DFT (LDA) gives InGa3S4 (space group P3m1) (-1.5% [1-100] uniaxial strain) a volume of 21.3 Å³ per atom. DFT (PBE) gives a sheet of CaSn3O4 (on the lattice of PbSn3O4) a theoretical band gap of 1.72 eV.